Computed values

| compound | symmetry | system | method | remark | result |
|---|---|---|---|---|---|
| RuCuAl4 | P4/nmm | substitutional Mn impurity at the Ru site, substituted fraction x = 1/4 | AM05 | - | near-Fermi-level density of states (DOS, window half-width ≈ 0.4 eV) 0.504 states/eV per atom; spin polarization near the Fermi level -12.67 %; max. atomic spin moment m_s 2.414 Bohr magnetons |
| TiTa2NbAl12 | Pmmm | neutral missing Al atom (site 5 of 6), calculated in a cell of 32 atoms | DFT-PBEsol | - | near-Fermi-level density of states (DOS, window half-width ≈ 0.4 eV) 0.373 states/eV per atom |
| HfCoNiSi2 | C2/m | neutral Si vacancy (next to 1 Co, 3 Ni and 1 Si), 30-atom cell | DFT-r2SCAN | - | near-Fermi-level density of states (DOS, window half-width ≈ 0.4 eV) 0.593 states/eV per atom |
| ZrSnS2Se2 | P2/m | substitutional Cl impurity at the Se site, +3% biaxial strain in the (100) plane (indexed on the ordered cell), 25% Cl doping | DFT (LDA) | - | near-Fermi-level density of states (DOS, window half-width ≈ 0.4 eV) 0.215 states/eV per atom |
| Ga2Al2N3P | P3m1 | - | rSCAN | - | near-Fermi-level density of states (DOS, window half-width ≈ 0.4 eV) 0.052 states/eV per atom |
| W2MoN3 | Cm | substitutional vanadium impurity at the Mo site, substituted fraction x = 1/6 | DFT-r2SCAN | - | near-Fermi-level density of states (DOS, window half-width ≈ 0.4 eV) 0.509 states/eV per atom |
| CsCd4As3 | C2/m | - | DFT-PBEsol | - | near-Fermi-level density of states (DOS, window half-width ≈ 0.4 eV) 0.086 states/eV per atom |
| WTaGe2Si2 | F222 | - | DFT-PBEsol | - | near-Fermi-level density of states (DOS, window half-width ≈ 0.4 eV) 0.402 states/eV per atom |
| CsCl-type AgZn | - | - | DFT-PBEsol | doubtful | near-Fermi-level density of states (DOS, window half-width ≈ 0.4 eV) 0.242 states/eV per atom |
| orthorhombic ruthenium diboride | - | substitutional P impurity at the B site, substituted fraction x = 1/16 | DFT-PBEsol | - | near-Fermi-level density of states (DOS, window half-width ≈ 0.4 eV) 0.289 states/eV per atom |
| ordered TiCl1.5I1.5 | Pm | - | PBE+D2 | - | near-Fermi-level density of states (DOS, window half-width ≈ 0.4 eV) 0.519 states/eV per atom; max. atomic spin moment m_s 0.075 Bohr magnetons |
| MnP-type palladium monogermanide | Pnma | (010) face, 3.6 Å thick | DFT-PBE | - | near-Fermi-level density of states (DOS, window half-width ≈ 0.4 eV) 0.508 states/eV per atom |
| rock-salt ZrN | Fm-3m | neutral Zr vacancy, 32-atom cell | DFT-PBEsol | - | near-Fermi-level density of states (DOS, window half-width ≈ 0.4 eV) 0.319 states/eV per atom |
| NbMnC | Pnc2 | substitutional N impurity at the C site (next to 2 Mn and 4 Nb), substituted fraction x = 1/8 | DFT-PBEsol | - | near-Fermi-level density of states (DOS, window half-width ≈ 0.4 eV) 0.698 states/eV per atom; spin polarization near the Fermi level 17.09 %; cell spin magnetic moment 11.89 Bohr magnetons; max. atomic spin moment m_s 1.752 Bohr magnetons |
| Heusler LiAg2Sn | - | substitutional In impurity at the Sn site, substituted fraction x = 1/8 | DFT-PBE | - | near-Fermi-level density of states (DOS, window half-width ≈ 0.4 eV) 0.241 states/eV per atom |
| copper gallium ditelluride | R3m | substitutional Pd impurity at the Cu site, substituted fraction x = 1/7 | DFT-PBE | - | near-Fermi-level density of states (DOS, window half-width ≈ 0.4 eV) 0.243 states/eV per atom |
| WVS4 | P-6m2 | substitutional Br impurity at the S site (next to 3 V), 6.25% Br doping | DFT (LDA) | - | near-Fermi-level density of states (DOS, window half-width ≈ 0.4 eV) 0.318 states/eV per atom; cell spin magnetic moment 0.001 Bohr magnetons; max. atomic spin moment m_s 0.000 Bohr magnetons |
| Ta3NiSi4 | Pm | substitutional As impurity at the Si site (next to 2 Ni, 3 Si and 4 Ta), 25% As doping | DFT-PBE | - | near-Fermi-level density of states (DOS, window half-width ≈ 0.4 eV) 0.483 states/eV per atom |
| TaVNb4N6 | P-62m | - | revPBE | - | near-Fermi-level density of states (DOS, window half-width ≈ 0.4 eV) 0.131 states/eV per atom |
| NbWSe4 | Pmmn | neutral Nb vacancy, 24-atom cell | PBE+D3(BJ) | - | near-Fermi-level density of states (DOS, window half-width ≈ 0.4 eV) 0.571 states/eV per atom |
| Hf3C2N | I4/mmm | neutral missing Hf atom (next to 5 C and 1 N), calculated in a cell of 30 atoms | optB88-vdW | - | near-Fermi-level density of states (DOS, window half-width ≈ 0.4 eV) 0.235 states/eV per atom |
| TaRe | Cmmm | - | DFT-r2SCAN | - | near-Fermi-level density of states (DOS, window half-width ≈ 0.4 eV) 0.503 states/eV per atom |
| ordered Hf0.5Zr0.5N | P-6m2 | - | DFT-PBEsol | - | near-Fermi-level density of states (DOS, window half-width ≈ 0.4 eV) 0.268 states/eV per atom |
| TiNbCN | P-6m2 | - | AM05 | - | near-Fermi-level density of states (DOS, window half-width ≈ 0.4 eV) 0.487 states/eV per atom |